## non-crystalline Ga-Zn oxide of metal composition Ga:Zn = 2:1, Zn atom (neighbours O at 1.96, 2.01, 2.11, 2.15 and 2.30 Å; nearest metal Ga at 2.86 Å; 4.2 Å from the defect) at an O vacancy holding one H (charge 0; as H on metal; the missing O was bonded to 2 Ga and 1 Zn; nearest metals Ga at 1.8 Å, Ga at 1.9 Å, Zn at 3.3 Å, Ga at 3.3 Å and Ga at 3.3 Å)
r2SCAN results
remark: not checked against measurements; a learned potential made the glass; the structure isn't a minimum in HSE06; it may ionize in a larger cell; the isotropic part lacks core polarization; this form is never the stable one in HSE06
⁶⁷Zn Fermi contact coupling constant: 13.5 MHz
smallest-magnitude principal value of the ⁶⁷Zn hyperfine tensor: 13.0 MHz
principal ⁶⁷Zn HFCC (middle in magnitude): 13.3 MHz
largest-magnitude ⁶⁷Zn A-tensor principal component: 14.2 MHz